nitrogen incorporated in place of oxygen in an amorphous oxide of In, Ga and Zn in the atomic ratio 2:1:3 (mean for 4 sites with 2 indium and 2 zinc next to the defect anion, Fermi level at the bottom of the conduction band, ½N2 and ½O2 as references) was studied in HSE06 (remark: a learned potential made the glass; not checked against measurements, and a related check on crystals missed), where its charged-state formation energy (q = -1) equals 4.04 eV.

Al/Ni-terminated NiAl(110) with one Al atom 2.1 Å below the surface replaced by N (N does not stay on-site when relaxed) was studied in BEEF-vdW on rescaled rev-vdW-DF2 geometries (remark: the same calculation in rev-vdW-DF2 missed its lab check on pure metals; metastable, as the impurity lies lower away from the site), where its E_subst for N replacing Al, with μ(N) = E(NH3, gas) − (3/2)E(H2, gas) and μ(Al) = E(solid Al) per atom equals 3.96 eV and its impurity segregation energy, E(this site) − E(same site type 4.2 Å deep) equals -0.48 eV.

Within transition-state theory on optB88-vdW//r2SCAN+rVV10, the reaction [C6H6N]* + HfCp2Cl2 → Cl* + [C6H6N]Hf(C5H5)2Cl* (HfCp2Cl2 = dichlorobis(cyclopentadienyl)hafnium) at a full inhibitor layer of aniline (bound by aniline → C6H6N* + ½ H2; 1.9 per nm²) on pristine Ru(0001) (lateral cell area 1.57 nm², under 10 Pa of gas) (remark: not checked against measurements; with estimated vibrations) is found to have a log10 of the rate constant from the adsorbed state in s⁻¹ at 250 °C of 9.4.

Substitutional C on the O site (C_O) in low quartz (SiO2) (q = -1, S = 1/2, approximately C1 symmetry) was studied in HSE06, where its summed spin population Σρ(C) equals 0.80 electrons, its summed spin population Σρ(O) equals 0.11 electrons and its summed spin population Σρ(Si) equals 0.09 electrons.

Within r2SCAN, an In atom (bonded to 5 O; 3.52 Å from the defect) at interstitial H (charge -1; as H on metal; nearest metals Zn at 1.6 Å, Zn at 2.6 Å, Ga at 2.7 Å, Zn at 3.1 Å and In at 3.1 Å) in amorphous InGaZnO4 with a low mass density of 5.24 g cm⁻³ (remark: not checked against measurements; a learned potential made the glass; usually not the lowest form at this charge; without the cell's charged background, about 0.2 eV higher per unit of positive charge; with the core hole its sign may differ) is found to have a ΔE_B(In 1s, initial state) with respect to the pristine-film In average of -0.18 eV and an initial-state indium 1s core-electron binding energy minus that of the same atom without the defect of -0.14 eV.

The reaction InCl3(g) → InCl2* + Cl* (dissociative adsorption; the two halves go to neighbouring atoms of two dimers in one row) at whichever two nearby dimer atoms give the lowest path (bare Si and bare Si) on clean Si(001)-2×1 (2.36 nm² cell) was studied in RPBE//r2SCAN+rVV10 (remark: not checked against measurements; a state with two lone dangling bonds may have a lower, spin-polarized form; other bonds change too; the path was followed in a higher electronic state), where its E_rxn (product vs. separated reactants) equals -2.41 eV.

A Cl atom (in Cl5Si2; bonded to Si, and to Hf of the surface; one of 2 alike) of reacted Si2Cl6 (split into Cl5Si2 (on Hf and O) and Cl (on Hf)) on surface-hydroxylated m-HfO2(-111) (2.3 OH_t and 2.3 OH_br per nm²) (surface coverage 0.76 nm⁻²) was studied in PBEsol ΔSCF on r2SCAN+rVV10 geometries (remark: not checked against measurements; other products may be lower), where its Cl 2p3/2 core-level shift with respect to Si-bound Cl in gaseous Si2Cl6 equals -1.62 eV.

the complexation of [ZrCl(OH)3(H2O)2] by Cl⁻ in water that consumes H⁺ and yields [ZrCl2(OH)2(H2O)2] plus H2O was studied in r2SCAN-D4/SMD//B3LYP-D4 with 12 explicit outer waters (remark: not checked against measurements, and ωB97M-V/SMD's mean absolute error on binding constants is 1.8 log units), where its logarithmic equilibrium constant log K at 25 °C equals -0.6.